Co₄PtNi in P6/mmm, hexagonal, at 9 GPa
functional: GGA-PBEsol
density of electronic states g(E) within roughly 0.2 eV on either side of the Fermi level: 1.041 states/eV per atom
DOS spin polarization near E_F: -74.46 %
maximum site-projected spin moment: 1.747 Bohr magnetons

MoPt in Pmma, orthorhombic
functional: LDA (VWN)
density of electronic states g(E) within roughly 0.2 eV on either side of the Fermi level: 0.752 states/eV per atom
mean Fermi velocity ⟨v_F⟩: 3.667 10⁵ m/s

Pt₆MgAl in Fm3̄m, cubic
functional: r²SCAN
density of electronic states g(E) within roughly 0.2 eV on either side of the Fermi level: 0.695 states/eV per atom

Pb2Fe2OS2F2 in I4/mmm, at 6 GPa
functional: MS0
density of electronic states g(E) within roughly 0.2 eV on either side of the Fermi level: 0.241 states/eV per atom
DOS spin polarization near E_F: 57.06 %
maximum site-projected spin moment: 3.426 Bohr magnetons